DFT-PBE gives TiNb2CN2 [No. 107] (+1.6% uniaxial strain along [001]) an atomic volume of 10.7 Å³ per atom.
DFT-r2SCAN gives CsCl-type HfIr an atomic volume of 17.4 Å³ per atom.
PBE+D3(BJ) predicts that Au2ClI [Amm2] has a Hill shear modulus of 8.81 GPa, a polycrystalline Young's modulus (Hill) of 23.58 GPa, a Poisson's ratio (Voigt–Reuss–Hill average) of 0.338, a longitudinal sound velocity vl (polycrystalline) of 2.040 km/s, a transverse sound velocity vt of the polycrystalline aggregate of 1.010 km/s and a Debye temperature (elastic) of 112.9 K.
PET-MAD-S 1.6+D3(BJ) (machine-learned potential) gives Cd3SeTe2 [Imm2] (+3.6% shear strain between [010] and [100]) an energy difference ΔE with respect to the unstrained lattice of 0.913 meV/atom and a shearing stress of 0.260 GPa.
revPBE predicts that Na6SbBi [No. 187] (+2% uniaxial strain along [0001]) has an atomic volume of 32.5 Å³ per atom.
r²SCAN+D4 gives ordered AlP0.5As0.5 [No. 156] an atomic volume of 21.5 Å³ per atom.
DFT-r2SCAN gives ordered Ba0.5Sr0.5Zr0.5Ti0.5O3 [No. 131] an atomic volume of 13.4 Å³ per atom.
DFT (LDA) gives FeSi-type RuSi a Hill shear modulus of 111.8 GPa, a polycrystalline Young's modulus (Hill) of 290.3 GPa, a single-crystal elastic constant C11 of 339.6 GPa, a single-crystal elastic constant C12 of 190.0 GPa and a single-crystal elastic constant C44 of 146.4 GPa.
DFT-PBEsol gives a sheet of GePH6F (remark: doubtful) a hole effective mass mh* harmonically averaged over directions of 5.202 m₀.
DFT (LDA) gives VW2NbS8 [Pmm2] (+2% uniaxial strain along [100]) a net spin moment of 0.00 μB/atom.
GW (G0W0@PBE) gives Ga4Al2P5As [Pmm2] a calculated lowest direct bandgap of 2.117 eV.
LAK gives In3SbBi2 [No. 25] (remark: doubtful: it includes the strain energy of another functional's geometry) an E_form of 0.07 eV atom⁻¹.